DFT (PBEsol) predicts that BeZnS2 (P3m1) (+2% uniaxial strain along [0001]) has a mean strain normal to the load axis of -0.433 %.
DFT (r2SCAN) gives B₂NP (No. 115) (uniaxially strained by -1% along [001]) a mean strain normal to the load axis of 0.204 %.
DFT (r2SCAN) predicts that ZrSiC₂ (No. 156) (uniaxially strained by -1.2% along [11-20]) has a mean strain normal to the load axis of 0.334 %.
DFT (PBEsol) gives GaAlN₂ (No. 160) (uniaxially strained by -0.5% along [1-100]) a mean strain normal to the load axis of 0.126 %.
PBE+D3(BJ) gives 2H-SnS₂ (uniaxially strained by -0.75% along [1-100]) a mean strain normal to the load axis of 0.225 %.
DFT (PBEsol) gives PtS (No. 131) (uniaxially strained by -0.75% along [001]) a mean strain normal to the load axis of 0.378 %.
DFT (PBEsol) predicts that hexagonal NiSb (uniaxially strained by +1.5% along [0001]) has a mean strain normal to the load axis of -0.444 %.
DFT (PBEsol) gives beta-cristobalite SiO₂ (No. 122) (uniaxially strained by -2% along [001]) a mean strain normal to the load axis of 0.619 %.